First-principles data

DFT (PBE) predicts that HgGaS2Cl (P2/m) has an electron band mass of 0.24 m_e. DFT (PBEsol) gives gamma-magnesium orthogermanate an electron band mass of 0.33 m_e. DFT (PBE) predicts that BaAl2HfO6 (R32) (at p = 3 GPa) has an electron band mass of 0.53 m_e. GFN1-xTB (tight binding) predicts that Mo3WSe8 (Pmm2) (-1.5% biaxial strain parallel to (010)) (remark: doubtful) has an electron band mass of 0.77 m_e. DFT (PBEsol) predicts that ZrSiC2 (P63mc) (+1.2% biaxial strain in the (0001) plane) has an electron band mass of 0.48 m_e. DFT (PBEsol) predicts that In4Al2P3As3 (Pmm2) has an electron band mass of 0.06 m_e. PBE+D3(BJ) predicts that Al2PAs (R3m) (+1.5% [0001] uniaxial strain) has an electron band mass of 0.33 m_e. mBJ gives YSi2NbO8 (I-4) (remark: doubtful) an electron band mass of 9.11 m_e.